Compound & System & Theory & Remark & Result \\
\hline
boron at the coincidence-lattice interface of molybdenum (110) with the oxygen-terminated (0001) face of α-quartz SiO$_2$ & most stable site, one solute atom per 1.19 nm², matched at 17:6 surface cells, rotated by 4.7°, SiO2 strained by -0.9% and -4.3% & r2SCAN meta-GGA & an idealized interface, with no sites tried inside the SiO2; the partner has distorted & minimum B-Mo distance from the solute 2.16 Å; Bader charge of solute B -0.83 e; atomic volume of the B solute (Voronoi) 14.8 Å³ \\
B at the coincidence-site interface joining Mo(110) to TiN(001) & most stable site, one solute atom per 0.84 nm², matched at 12:10 surface cells, rotated by 26.2°, TiN strained by -1.9% and -4.1% & r2SCAN meta-GGA & an idealized interface, with no sites tried inside the TiN & minimum B-Mo distance from the solute 2.29 Å; minimum B-Ti distance from the solute 2.43 Å; Bader charge of solute B -1.20 e; atomic volume of the B solute (Voronoi) 11.0 Å³ \\
MoSi$_2$ (C11b), (103)[010] symmetric tilt GB, B on Si site & most stable site, one solute atom per 0.99 nm² & r2SCAN meta-GGA & - & minimum B-Mo distance from the solute 2.36 Å; minimum B-Si distance from the solute 2.37 Å; Bader charge of solute B -0.67 e; atomic volume of the B solute (Voronoi) 12.7 Å³ \\